Computed values

When Al6Re (Cmcm) ((010) top surface, current along [100], single crystal with fully diffuse surfaces) is calculated with r2SCAN + a Boltzmann size-effect model (remark: not checked against measurements; its bulk resistivity comes from a calculation that missed its lab check), the electrical resistivity as a 5 nm thin film at 295 K is 169 micro-ohm cm, the electrical resistivity as a 10 nm thin film at 295 K is 126 micro-ohm cm and the electrical resistivity as a 20 nm thin film at 295 K is 104 micro-ohm cm.
When an isolated neutral B–Pt atom pair (ΔE = E<sub>pair</sub> − ΣE_atom, lowest electronic state identified) is calculated with scalar-relativistic Hartree-Fock (remark: not checked against measurements), the two-body interaction energy at 0.5 Å separation is 614.8 eV, the two-body interaction energy at 0.6 Å separation is 347.3 eV and the two-body interaction energy at 0.7 Å separation is 203.5 eV.
We ran transition-state theory on rev-vdW-DF2//r2SCAN+rVV10 on the reaction CoCp(CO)2 → Co(CO)2* + C5H5* (CoCp(CO)2 = dicarbonyl(cyclopentadienyl)cobalt) on bare TiN(100) surface (1.16 nm² slab cell, gas phase at 10 Pa) (remark: this method missed its lab check on sticking probabilities; a higher saddle may lie on the way; a lower path may exist; the adsorbed molecule has a nearly broken bond; the product can fall back, so it assumes a further step that takes 1 s; the saddle may be that of another motion) and found that its base-10 logarithm of the per-site net rate in s⁻¹ at 150 °C, assuming no competing reactions is -13.7, its base-10 logarithm of the per-site net rate in s⁻¹ at 250 °C, assuming no competing reactions is -11.1, its base-10 logarithm of the per-site net rate in s⁻¹ at 350 °C, assuming no competing reactions is -9.3 and its base-10 logarithm of the per-site net rate in s⁻¹ at 450 °C, assuming no competing reactions is -8.5.
When an iridium-for-gallium substitution in gallium mononitride (using elemental reference phases for the atomic chemical potentials) is calculated with r2SCAN with HSE06 band edges (remark: not checked against measurements), the formation energy for E<sub>F</sub> in the middle of the band gap is 5.36 eV and the most stable charge state with the Fermi level at midgap is 1 e.
We ran DFT-PBEsol on orthorhombic HfRhSi (Pnma) (relaxed using the r2SCAN functional, b the shortest axis and c the longest) and found that its ballistic conductance per unit area across the (111) plane is 0.461 ×10¹⁵ S/m².
When thermal ALD of Ru on Ru(0001) using Ru(dmbd)(CO)<sub>3</sub> and H<sub>2</sub>O (doses: 10 Pa for 2 s then 100 Pa for 10 s, with 5 s purges, dmbd: 2,3-dimethylbutadiene) is calculated with a mean-field microkinetic model on RPBE//rev-vdW-DF2 (worse than guessing on published processes) (remark: this model missed its lab check; the model has no sink for the precursor's carbon, so any that stays limits growth; self-limited growth), the net growth per cycle of ruthenium at a deposition temperature of 400 °C is 1.1 atoms/nm².
When cation–anion co-doped tetragonal ZrO<sub>2</sub> (P42/nmc) with La on 3.12% of cation sites and F on 1.56% of anion sites (stress-free, Zr<sub>31</sub>LaO<sub>63</sub>F SQS supercell, one configuration) is calculated with DFT-r2SCAN (remark: not checked against measurements), the shortest pseudocubic lattice parameter is 5.114 Å, the intermediate pseudo-cubic cell parameter is 5.117 Å and the largest of the three pseudocubic cell lengths is 5.250 Å.
When an In atom (neighbours O at 2.08, 2.12, 2.22 and 2.33 Å; nearest metal Zn at 3.25 Å; 2.24 Å from the defect) with the most spin in its sphere at an O vacancy (charge +1; the missing O was bonded to 4 In; nearest metals In at 2.2 Å, In at 2.2 Å, In at 2.3 Å, In at 2.3 Å and Ga at 3.8 Å) in amorphous In-Ga-Zn oxide (In:Ga:Zn = 3:1:1) is calculated with HSE06 on r2SCAN geometries (remark: a learned potential made the glass; it may ionize in a larger cell; this form is never the stable one in HSE06), the spin-up minus spin-down s-electron count in the atomic PAW sphere is 0.146 electrons, the atomic p spin population (PAW sphere) is 0.090 electrons and the d-orbital spin population in the atom's PAW sphere is 0.004 electrons.
When the reaction Mo((CH3)3CN)2(CH3NCH2)(N(CH3)2)* → Mo((CH3)3CN)2(N(CH3)2)* + CH3NCH2* on Si-terminated hexagonal MoSi2(10-11) is calculated with harmonic transition-state theory on RPBE//rev-vdW-DF2 (remark: only an estimate, as no saddle converged), the log10 of the forward rate constant in s⁻¹ at 200 °C is 6.3, the log10 of the forward rate constant in s⁻¹ at 300 °C is 7.6, the log10 of the forward rate constant in s⁻¹ at 400 °C is 8.5 and the base-10 logarithm of the per-site reverse rate constant in s⁻¹ at 300 °C and unit coverages is -5.3.
We ran PBE0-D4//rev-vdW-DF2 on the sublimation 1/2 Ir2(C3H3N2)2(CO)4(s) → IrC5H3N2O2(g) (C3H3N2 has SMILES c1cn[n-]c1) (molecular crystal, space group Pnma, 4 formula units per primitive cell, hypothetical packing copied from the Rh analogue) (remark: the same calculation in rev-vdW-DF2 missed its lab check on differences between like compounds) and found that its static sublimation energy without vibrational contributions is 202.3 kJ/mol and its estimated sublimation enthalpy ΔH<sub>sub</sub> at 298 K (static ΔE<sub>sub</sub> − 2RT) is 197.3 kJ/mol.
When the molybdenum interstitial in 4H-carborundum (net magnetization 1 μB (q = +1), 0 μB (q = 0)) is calculated with DFT-r2SCAN (remark: this method missed its lab check), the (0/+1) CTL above the VBM is 1.51 eV and the (0/+1) CTL below the CBM is 1.10 eV.
We ran DFT-HSE06 on an antimony-for-silicon substitution in α-quartz silicon(IV) oxide (spin-polarized, total moment 1 μB at charge state 0 and 0 μB at charge state -1, not the lowest-energy structure but a metastable one at charge state 0) (remark: such values missed their lab check) and found that its Franck–Condon relaxation energy in charge state 0 after a vertical transition from charge state -1 is 1.38 eV, its Huang–Rhys factor in charge state 0, starting from the geometry of charge state -1 is 53, its effective phonon energy ħΩ in charge state 0, along the 0/-1 configuration coordinate is 21 meV, its Franck–Condon relaxation energy in charge state -1 after a vertical transition from charge state 0 is 1.57 eV, its Huang–Rhys factor in charge state -1, starting from the geometry of charge state 0 is 48 and its effective phonon energy ħΩ in charge state -1, along the 0/-1 configuration coordinate is 27 meV.
We ran harmonic transition-state theory on RPBE//rev-vdW-DF2 on the dissociation of adsorbed cyclo[C(CH<sub>2</sub>CH<sub>3</sub>)(SiH)CHCHCHCH] into adsorbed EtCp and SiH on the Ni-terminated δ-Ni<sub>2</sub>Si(100) surface (lattice parameters b < a < c) and found that its log10 of the forward rate constant in s⁻¹ at 200 °C is 7.1, its log10 of the forward rate constant in s⁻¹ at 300 °C is 8.3, its log10 of the forward rate constant in s⁻¹ at 400 °C is 9.1 and its base-10 logarithm of the per-site reverse rate constant in s⁻¹ at 300 °C and unit coverages is 6.0.
When amorphous In-Zn-O (In:Zn = 1:3) containing one interstitial O<sub>2</sub> molecule (averaged over sites bordering voids) is calculated with HSE06 (relaxed in HSE06) (remark: a learned potential made the glass; not checked against measurements, and a related check on crystals missed), the (-2/0) CTL below the CBM is 0.54 eV, the (-1/0) CTL below the CBM is 0.75 eV and the (-2/-1) CTL below the CBM is 0.33 eV.
We ran rev-vdW-DF2 on NiCl<sub>2</sub>* → NiCl* + Cl* on the Si-terminated NiSi<sub>2</sub>(111) surface (remark: it probably has a faster way to split) and found that its d<sub>TS</sub>(Ni-Cl), breaking bond is 3.60 Å, its imaginary frequency of the transition state (magnitude, rigid slab) is 38 1/cm, its Q<sub>ads</sub>^TS (Bader, net) is -1.26 e and its change in forward activation energy on including zero-point energy is 0.00 eV.
When Br on O's site in ZrSiO4 (I41/amd) is calculated with r2SCAN with HSE06 band edges (remark: such peaks were too low in GaN; this method missed its lab check on levels), the peak photon energy emitted if hole capture by the -1 charge state is radiative is 3.13 eV.
We ran DFT (LDA) on Gd-substituted Ga<sub>0.75</sub>Sc<sub>0.25</sub>N in the layered hexagonal phase, kept flat, with Gd at 4.17% cation-site occupancy (stress-free, Ga<sub>34</sub>Sc<sub>12</sub>Gd<sub>2</sub>N<sub>48</sub> SQS supercell, one configuration) (remark: not checked against measurements) and found that its unit-cell parameter a is 3.418 Å and its c lattice parameter is 4.547 Å.
We ran HSE06 + Boltzmann transport with a constant mean free path on tetragonal Pt<sub>3</sub>Ge (I4/mcm) (r2SCAN-relaxed structure) (remark: the same calculation in r2SCAN missed its lab check; the lattice has imaginary phonons at 295 K in one or more functionals) and found that its ordinary R<sub>H</sub> at 295 K (H ∥ a, low-field limit, negative if electron-like) is 11.6 ×10⁻¹⁰ m³/C, its normal Hall coefficient at 295 K in a weak magnetic field parallel to c (negative for n-type conduction) is -49.8 ×10⁻¹⁰ m³/C and its ordinary R<sub>H</sub> at 295 K (low-field limit, directional average, negative if electron-like) is -8.85 ×10⁻¹⁰ m³/C.
When gaseous C2F5COF (name: pentafluoropropionyl fluoride) is calculated with PBE0-D3(BJ)//ωB97X-D3(BJ) (remark: this method's mean absolute error is over its lab check's limit), the adiabatic electron affinity EA_ad is 0.74 eV.
We ran RPBE//rev-vdW-DF2 on loss of one H atom from adsorbed SiH<sub>3</sub>F to the surface, forming SiH<sub>2</sub>F* and H*, on Si-terminated TiSi<sub>2</sub> (C54) (111) (remark: DFT didn't follow the whole path; the saddle is mainly another motion than the bond's breaking) and found that its activation barrier relative to the adsorbed reactant is 0.27 eV and its transition-state energy referenced to the vapour-phase reactant is 0.36 eV.
We ran DFT-r2SCAN on an In atom (bonded to 6 O at 2.04 to 2.64 Å) in non-crystalline InGaZnO<sub>4</sub> (defect-free, melt-quenched sample 6) (remark: such values missed their lab check, which had only other elements; a learned potential made the glass) and found that its ¹¹⁵In NMR quadrupolar coupling parameter C_Q is 157 MHz and its quadrupole asymmetry parameter η is 0.33.
When intralayer W interstitial in free-standing monolayer 2H-WSe<sub>2</sub> is calculated with DFT-HSE06 (remark: the same atoms are lower as another defect; not checked against measurements), the formation enthalpy of the neutral defect with respect to bcc W is 5.69 eV, the neutral-state formation energy at the W-rich chemical potential limit is 5.69 eV and the neutral-state formation energy at the Se-rich chemical potential limit is 7.64 eV.
When an amorphous multicomponent oxide with In, Ga and Zn cations in a mole ratio of 5:1:3 (without defects) is calculated with LAK on r2SCAN geometries (remark: such values missed their lab check, which had only other elements; a learned potential made the glass), the average magnitude of the ¹¹⁵In quadrupole coupling constant C_Q (mean of 4 melt-quenched structures) is 193 MHz, the minimum over 4 quenched structures of the average absolute quadrupolar coupling C_Q for ¹¹⁵In is 176 MHz, the mean absolute ¹¹⁵In quadrupolar coupling constant C_Q (maximum of 4 quenched samples) is 205 MHz and the scatter (1σ) of the mean size of the quadrupole coupling C_Q of ¹¹⁵In (over 4 quenched samples) is 12 MHz.
We ran DFT-r2SCAN on a Si dangling bond (backed by three Si, a model of the Pb1 centre) with added O near the interface of interface between SiO<sub>2</sub> and Si(001) (0.7 Å from interface 2 on the Si side) (remark: one site in one model; the site was built around H, so may be tight; a lower structure may be missing; the passivant also bonds to other atoms; the defect moves or rebonds away from this site; a nearby site is lower; not checked against measurements) and found that its binding energy E<sub>b</sub> referenced to an isolated O atom, positive for a bound state, with the defect charge unchanged at 0 is 4.99 eV and its BE relative to gas-phase atomic O (E<sub>F</sub> − E<sub>V</sub> = 0 in Si, positive = favorable binding) is 4.99 eV.
We ran ωB97M-V//ωB97X-D3(BJ) on the gas-phase reaction MoF<sub>4</sub>(NH<sub>2</sub>)⁻ → MoF<sub>4</sub> + NH<sub>2</sub>⁻ (remark: not checked against measurements) and found that its 0 K dissociation energy is 4.85 eV.
We ran optB86b-vdW on a bilayer of WSSe (Se-W-S from the bottom) on WSSe (S-W-Se from the bottom) in AbA CbC stacking (sites lettered from the bottom, anions in capitals) (remark: not checked against measurements) and found that its E<sub>VBM</sub> − E<sub>vac</sub> (top side) is -5.886 eV and its E<sub>CBM</sub> w.r.t. the vacuum above the top surface is -4.374 eV.
When solid Ni(C12H28NP2STe)2 (C12H28NP2STe has SMILES CC(C)P(=S)(N=P([Te-])(C(C)C)C(C)C)C(C)C) (1 formula unit per primitive cell of the P-1 molecular crystal) is calculated with rev-vdW-DF2 (remark: this method missed its lab check on differences between like compounds; melting and decomposition are ignored; this method overstates metal-organics' vapor pressures, on average over tenfold; this functional's sublimation energies depend on the pseudopotentials), the base-10 logarithm of the vapor pressure in Pa at 25 °C is -18.3, the base-10 logarithm of the vapor pressure in Pa at 300 °C is 0.5, the base-10 logarithm of the vapor pressure in Pa at 350 °C is 2.1, the base-10 logarithm of the vapor pressure in Pa at 400 °C is 3.5 and the T<sub>subl</sub> at p<sub>sat</sub> = 1 Torr is 623 K.
When AlCl<sub>2</sub>* dissociation to AlCl* + Cl* on the RhAl(110) surface exposing both Al and Rh is calculated with r2SCAN+rVV10//rev-vdW-DF2 (remark: the same calculation in rev-vdW-DF2 missed its lab check), the activation barrier relative to the adsorbed reactant is 0.08 eV.
When an O atom (neighbours In at 2.11 Å (which has 4 O), In at 2.16 Å (6 O), In at 2.17 Å (5 O), In at 2.33 Å (6 O); 2.71 Å from the defect) at interstitial H (charge -1; as H on metal; nearest metals In at 1.8 Å, In at 2.1 Å, In at 2.7 Å, Zn at 3.1 Å and Zn at 3.4 Å) in a-InZnO (In:Zn = 2:1) is calculated with HSE06 on r2SCAN geometries (remark: such values missed their lab check; a learned potential made the glass; usually not the lowest form at this charge), the ¹⁷O QCC (C_Q) is 2.27 MHz and the quadrupole asymmetry parameter η is 0.47.
When the gas-phase abstraction pathway from In(CH<sub>3</sub>)<sub>3</sub> + OH to In(CH<sub>2</sub>)(CH<sub>3</sub>)<sub>2</sub> + H<sub>2</sub>O is calculated with ωB97M-V//ωB97X-D3(BJ), the quantum tunnelling correction factor at 100 °C from the Eckart model for the highest transition state is 1, the quantum tunnelling correction factor at 200 °C from the Eckart model for the highest transition state is 1, the quantum tunnelling correction factor at 300 °C from the Eckart model for the highest transition state is 1 and the quantum tunnelling correction factor at 400 °C from the Eckart model for the highest transition state is 1.
When W on Ga's site near the interface of amorphous SiO2 on amorphous InGaZnO4 (model 2) (4.0 Å into the amorphous InGaZnO4 from interface 1) is calculated with HISS (remark: one site in one model; shallow levels aren't counted; includes a wider rearrangement of the stack), the q for E<sub>VBM</sub> ≤ E<sub>F</sub> ≤ E<sub>CBM</sub> in a-InGaZnO<sub>4</sub> is 3 e.
We ran DFT-HSE06 on an H-occupied O vacancy in amorphous Ga-Zn oxide with Ga:Zn = 1:2 (mean over 3 sampled sites with 4 Zn nearby) (remark: a learned potential made the glass; not checked against measurements) and found that its lowest E<sub>b</sub>, metal-bound H → OH, single hop, charge +1 is 1.44 eV and its minimum single-hop migration barrier of H among metal sites, q = +1 is 2.34 eV.